crystal & symmetry & system & theory & remark & result \\
\hline
the gas-phase insertion Si(CH3)3(N(CH3)2) + SiF2 → CH3N(CH3)Si(CH3)2SiF2CH3 & - & - & ωB97X-D3(BJ) & - & Hirshfeld charge on the less positive Si at the reaction site in the product 0.32 e; Hirshfeld charge on the more positive Si at the reaction site in the product 0.40 e \\
the reaction PH2* → PH* + H* on Mo/N-terminated β-Mo2N(001) & - & - & RPBE//rev-vdW-DF2 & not checked against measurements; the program warned about an electronic state & reaction energy (each species adsorbed separately) -1.00 eV \\
dissociative electron capture by Zr(OH)2 in the gas phase giving Zr(OH) + OH⁻ & - & - & PBE0-D3(BJ)//ωB97X-D3(BJ) & not checked against measurements; a ground state's spin is unsure & thermochemical threshold energy at 0 K 3.92 eV \\
gaseous SnCl3(acac) & - & name: (acetylacetonato)trichlorotin & ωB97M-V//ωB97X-D3(BJ) & - & Cl 3p share of the extra electron's orbital in the relaxed anion 41 %; Sn 5s share of the extra electron's orbital in the relaxed anion 33 %; Sn 5p share of the extra electron's orbital in the relaxed anion 16 %; root-mean-square radius of the extra electron's orbital in the relaxed anion 2.3 Å \\
clean α-Al2O3(0001) slab & - & surface Al atom (bonded to 3 O, and to F of the adsorbate; 0.2 Å above the adsorbate-free surface's top heavy atom) beside intact adsorbed CF4, surface concentration Γ = 0.73 nm⁻² & HSE06 ΔSCF on r2SCAN+rVV10 geometries & its lab check passed, but had no case like this & core-level Al 2p3/2 binding-energy shift (relative to the substrate's own line) 0.48 eV \\
bare anatase TiO2(101) & - & C atom (in C5HF6O2; bonded to O and 2 C; one of 2 alike) of reacted hexafluoroacetylacetone (enol) (split into C5HF6O2 (on Ti) and H (on O)), coverage 0.86 per nm² & r2SCAN ΔSCF on r2SCAN+rVV10 geometries & not checked against measurements; other products may be lower & initial-state part of the C 1s shift (relative to C bonded to O and 2 C in gaseous Hhfac, 1.31, 1.36 and 1.52 Å from its heavy neighbours) 0.05 eV \\
Cl-terminated Si(001)-(2×1) & - & reaction GeCl2(g) + Cl* → GeCl3* (insertion in a surface bond) at a surface Si atom, cell area 2.36 nm² & rev-vdW-DF2//r2SCAN+rVV10 & not checked against measurements & adsorption energy before reaction (negative if bound) -0.31 eV; reaction energy (from the separated reactants to the product) -0.10 eV \\
InGaZnO4 & P2/m & Al on Zn's site next to a vacancy of Zn, Ga and Zn ordered in rows, charge -1, atom: O with 1 Al at 1.82 Å and 2 Ga at 1.93 to 1.94 Å, 1.8 Å from the defect & r²SCAN & - & Bader charge of O (ground state) -1.42 e; change in the Bader charge of O (from the perfect crystal) -0.12 e \\